First-principles data

B2GP-PLYP-D3(BJ)//ωB97X-D3(BJ) gives the gas-phase ion-pair formation e⁻ + NbCl5(py) → NbCl5⁻ + pyridine⁺ + e⁻ (py: pyridine) (remark: not checked against measurements) a thermodynamic threshold energy at 0 K of 7.31 eV.
ωB97M-V//ωB97X-D3(BJ) gives the protolytic elimination of CH₄ from Al(CH₃)(NH₂)Cl + NH₃ to form Al(NH₂)₂Cl in the gas phase (remark: this method missed its lab check on activation energies) an enthalpy barrier at 298 K with respect to the free reactants on the singlet potential energy surface of 35.2 kJ mol⁻¹.
rev-vdW-DF2 predicts that the band of the Si-H stretch of SiH bonded to three Si (2 modes per cell) beside the reacting site before the step SiH2Cl2(g) → SiHCl2* + H* (at two neighbouring top atoms (bare Si and bare Si)) on Si(111) with adsorbed H covering the rest of the surface (1.2 nm² cell) has an intensity-weighted mean harmonic frequency of 2072 1/cm.
DFT (PBEsol) gives Mn4 cluster on Al(111) (lowest form found, unreacted with the surface) (remark: the same calculation in r2SCAN+rVV10 missed its lab check; rests on an intact structure that is metastable against reacting with the surface) a binding energy relative to separate adsorbed clusters of 2 and 2 atoms (positive if bound) of 1.22 eV.
r²SCAN on r²SCAN+rVV10 geometries predicts that an O atom (in HO2; bonded to H and O; donating an H bond to O) of reacted O2 (turned into HO2 (with H from the slab, on C)) on α-cristobalite SiO2(101) with 4.9 OCH3 per nm² (coverage 0.61 per nm²) (remark: other products may be lower) has a net Bader charge of the oxygen atom in the ground state of -0.65 e.
r2SCAN meta-GGA gives a Zn atom (bonded to 4 O; 3.41 Å from the defect) at an O vacancy with one H 2.6 Å away (charge +1; as H on metal; the missing O was bonded to 1 In and 3 Zn; the metals nearest to the vacant site are Zn at 2.4 Å, Zn at 2.6 Å, Zn at 2.7 Å, In at 2.9 Å and Zn at 3.1 Å) in amorphous In-Zn-O with In:Zn = 1:5 (remark: not checked against measurements; a learned potential made the glass; includes a lasting rearrangement of the glass; without the cell's charged background, about 0.2 eV higher per unit of positive charge; with the core hole its sign may differ) a Zn 1s binding energy shift without final-state effects, relative to the Zn average in the defect-free film of 0.15 eV and an initial-state Zn 1s core-level binding energy shift relative to the same atom in the defect-free structure of 0.01 eV.
r2SCAN meta-GGA predicts that a Ga atom (bonded to 4 O; 3.38 Å from the defect) at an O vacancy with one H 2.6 Å away (charge -1; as H on metal; the missing O was bonded to 1 Ga and 3 Zn; the metals nearest to the vacant site are Ga at 1.5 Å, Zn at 1.7 Å, Zn at 1.8 Å, Zn at 3.0 Å and Ga at 3.3 Å) in amorphous multicomponent oxide with In, Ga and Zn cations in a mole ratio of 1:3:2 (remark: not checked against measurements; a learned potential made the glass; metals trap two of the electrons, and in HSE06 such forms are almost never as stable as charge +1; without the cell's charged background, about 0.2 eV higher per unit of positive charge; with the core hole its sign may differ) has a Ga 1s binding energy shift without final-state effects, relative to the Ga average in the defect-free film of 0.06 eV and an initial-state Ga 1s core-level binding energy shift relative to the same atom in the defect-free structure of -0.06 eV.
r²SCAN+rVV10 predicts that Zn/W co-doped rocksalt AlN with 12.5% Zn and 4.17% W on the cation sites (stress-free, one quasi-random Al40Zn6W2N48 cell) (remark: this method missed its lab check) has a ΔE relative to wurtzite of 297.5 meV per formula unit.
DFT-LDA gives orthorhombic antipolar Hf₀.₂₅Zr₀.₇₅O₂ (space group No. 61, Pbca) containing yttrium on 6.25% of its cation sites and charge-balancing oxygen vacancies on 1.56% of its O sites (stress-free, one quasi-random Zr23Hf7Y2O63 cell) a shortest pseudocubic lattice parameter of 4.994 Å, an intermediate pseudocubic lattice constant of 5.052 Å and a max(apc, bpc, cpc) of 5.213 Å.
DD-PBE0 on HSE06 geometries predicts that chromium substituting for aluminum in AlN (charge -2, spin 5/2, about C3v symmetry, nucleus: Cr with 4 N at 2.13 to 2.15 Å, part of the defect and with the most spin) has a ∫(ρ↑ − ρ↓) dV over the atom's Voronoi cell of 4.205 electrons.
HISS predicts that germanium substituting for zinc in zinc-blende ZnS (F4̄3m) (net spin 0 μB at charge +2 and 1 μB at charge +1) (remark: such barriers missed their lab check, and real ones can be far lower) has a Marcus barrier for electron capture in charge state +2 of 0.24 eV, a classical hole-capture energy barrier from the crossing of the configuration-coordinate curves, initial charge +1 of 0.46 eV and an activation barrier for capture of a hole at charge +1, Marcus model of 0.36 eV.
HSE06 ΔSCF on r²SCAN+rVV10 geometries gives an F atom (bonded to 2 Hf of the surface; F-surface Hf 2.05 to 2.19 Å) of reacted ClF3 (split into ClF (on O) and 2 × F (on Hf)) on bare (001) surface of monoclinic HfO₂ (coverage 0.95 per nm²) (remark: not checked against measurements; the surface is metastable, as it has a lower form; other products may be lower) a F 1s BE shift from the 3-atom average of F bonded to Cl in gas-phase ClF₃ of -1.96 eV.
DFT-LDA gives HfO₂:(Ba,Nb) in the polar Pca2₁ phase, on 6.25% and 12.5% of cation sites respectively (stress-free, one quasi-random Hf26Nb4Ba2O64 cell, uniform polarization reversal with the polar and spacer layers swapping roles) (remark: the same calculation in r2SCAN+rVV10 missed its lab check; real films switch at far lower fields) an Ec (intrinsic, max. path slope, forward) of 16.1 MV/cm and an intrinsic Ec from the steepest slope of the path (backward) of 17.4 MV/cm.
ωB97X-D3(BJ) gives the protolytic elimination of HCl from ReCl₅ + H₂O₂ to form Re(OOH)Cl₄ in the gas phase a length of the new rhenium–oxygen bond in the first reaction product of 1.82 Å, a Mayer bond order of the first product's new rhenium–oxygen bond of 1.36, a net atomic charge of Re in the first product by Hirshfeld partitioning of 0.52 e, a H-Cl distance (new bond, second product) of 1.28 Å and a Mayer bond order (MBO) of the newly formed H–Cl bond in the second product of 0.99.
HSE06 on r²SCAN+rVV10 geometries gives a free-standing SnO₂(101) thin film (rutile, P42/mnm, 3 cation layers) (bare) (remark: not checked against measurements; the k-mesh can miss a band edge) an E_vac − E_VBM averaged over both surfaces of 8.28 eV, a mean electron affinity of the two faces of 5.98 eV and a calculated band-gap energy (counting any surface states) of 2.3 eV.
HSE06 on r²SCAN geometries gives AlAs (F-43m) with O on 3.12% of the As sites (6.8×10²⁰ cm⁻³) (periodic array of neutral dopants, at the undoped r2SCAN lattice, site symmetry 3m, no spin-orbit coupling) (remark: not checked against measurements) a calculated band gap Eg of the undoped host of 2.086 eV.
DFT (PBEsol) predicts that randomly distributed substitutional Pd on Ni sites in NiSi (Pnma) (3.1 per 100 lattice sites, or 6% of the Ni sites) has a minimum Pd–Pd nearest-neighbor distance of 2.73 Å, a d_min(Pd–Ni) of 2.66 Å, a d_min(Pd–Si) of 2.33 Å, a minimum Ni–Ni nearest-neighbor distance of 2.59 Å, a d_min(Ni–Si) of 2.20 Å and a minimum Si–Si nearest-neighbor distance of 2.54 Å.
r²SCAN+rVV10 predicts that the reaction Ga-O + H2O → Ga-OH + H-O of one molecule with one Ga-O bond in amorphous-phase InGaZnO₄ (at one 1.84 Å bond picked as typical, with the attacked Ga bonded to 4 O, and the leaving O to 2 Ga and 1 Zn at angles of 115° and 122° to the bond) (remark: a learned potential made the glass; other bonds change too; the attacked bond doesn't fully break; a higher saddle may lie on the way) has a ZPE correction to the TS energy (relative to the gas-phase molecule and the empty glass) of 0.02 eV.
r2SCAN meta-GGA gives Ru substituting for W at the tetragonal WSi₂(110)/Ti-terminated TiN(111) coincidence interface (substituting for W 3.4 Å from the interface plane, one solute atom per 0.71 nm², matched at 4:9 surface cells, rotated by 0.2°, TiN strained by 1.2% and 0.4%) (remark: not checked against measurements; an idealized interface, with no sites tried inside the TiN) an E_seg relative to a substitutional site in bulk WSi₂ (negative if bound) of -0.38 eV.
PBEsol ΔSCF on r²SCAN+rVV10 geometries gives a C atom (bonded to 3 H and C; one of 2 alike) of intact adsorbed Ru(EtCp)2 on hydroxylated monoclinic ZrO2(-111), with 4.5 bridging OH per nm² (coverage 0.75 per nm²) (remark: not checked against measurements) a core-level C 1s binding-energy shift (relative to C bonded to 3 H and C in gaseous Ru(EtCp)2) of -0.45 eV.
ωB97M-V/SMD//B3LYP-D4 gives the oxidation of the Ge-Si bond of Ge(OH)₃-SiH₃, a molecular model of SiGe, by CH₃C(O)OOH with HF in aqueous solution (3 further explicit waters, etchant at 1 mol/L, its parts already together, multistep oxidation) (remark: this method missed its lab check; in ωB97M-V/SMD it lies below a neighboring minimum, so is no barrier from that side) a G(TS3, H transfer) − G(isolated reactants) at 25 °C of 38.4 kJ mol⁻¹ and a relative Gibbs energy of transition state 6 (separated reactants = 0), H transfer, 25 °C of -22.2 kJ mol⁻¹.
LAK on r²SCAN geometries gives an In atom (bonded to 6 O at 2.07 to 2.54 Å) in amorphous In-Ga-Zn oxide (In:Ga:Zn = 3:2:1) (defect-free, quenched sample 4) (remark: such values missed their lab check, which had only other elements; a learned potential made the glass) a ¹¹⁵In quadrupolar coupling constant C_Q of -184 MHz.
TASK on r²SCAN geometries predicts that MgZnO₂ (Pmc21) with 6.25% of the Mg sites occupied by W (1.3×10²¹ cm⁻³) (ordered alloy, periodic array of neutral dopants, at the undoped r2SCAN lattice, site symmetry m, no spin-orbit coupling) (remark: not checked against measurements; another form is close in energy, and other methods may prefer it) has a doping-induced valence band edge shift (aligned at the host cores) of -0.028 eV, a Bloch character retained by the valence band edge of 86 %, a W contribution to the valence band maximum of 0.1 % and a VBM exchange splitting ΔEex (minority − majority) of 0.005 eV.
r²SCAN molecular dynamics predicts that the Te knock-on in Sb₂Te₃ (tetradymite structure, bonded to 3 Sb, 140-atom cell at 0 K, at r2SCAN+rVV10's lattice, kicked about 3° off [10-10], 64° from pointing at a bonded neighbour, on a line that passes 1.8 Å from the Sb atom 4.9 Å ahead) (remark: not checked against measurements; from the kinematics of one head-on collision with a free atom) has a threshold Xe ion energy for any lasting displacement damage of 7.93 eV and a minimum incident electron energy to transfer the threshold displacement energy (any surviving defect) of 345 keV.